formula & symmetry & system & theory & calculated min. direct gap [eV] \\
\hline
Zr$_2$Sc$_2$O$_7$(010) & C2/m, No. 12 & 8.9 Å film & rSCAN & 4.453 \\